Calculated properties

formula, case, theory, remark, "layer-projected DOS at the Fermi energy, cation layer 1 [per eV per cation]", "layer-projected DOS at the Fermi energy, cation layer 2 [per eV per cation]", "layer-projected DOS at the Fermi energy, cation layer 3 [per eV per cation]", "layer-projected DOS at the Fermi energy, cation layer 4 [per eV per cation]", "layer-projected DOS at the Fermi energy, cation layer 5 [per eV per cation]", "layer-projected DOS at the Fermi energy, cation layer 6 [per eV per cation]"
tetragonal PbTiO3(001) thin film (space group P4mm) with copper (001) top and bottom electrodes shorted together, "16 cation planes thick, ending in TiO2 below and PbO above, fcc Cu strained to fit the film, abrupt single-domain model, polarized toward the top interface, planes counted from the interface that the polarization points away from", r²SCAN+rVV10, not checked against measurements; the electrode is strained by up to 8.7%, 0.043, 0.0027, 0.0021, 7.6e-05, 0.00010, 2.6e-06